{"compound": "monoclinic HfO2", "space_group": "P21/c, monoclinic", "system": "substitutional Sn impurity at the Hf site paired with a substitutional Sn impurity at the Hf site, charge +1, spin 1/2, about C1 symmetry, nucleus: O with 2 Sn at 2.05 to 2.10 Å and 1 Hf at 2.10 Å, 2.7 Å from the atom with the most spin", "method": "HSE", "remark": "the sign means little, as η is near 1", "quadrupole coupling eQVzz/h of ¹⁷O [MHz]": 3.55, "field-gradient asymmetry η": 0.91}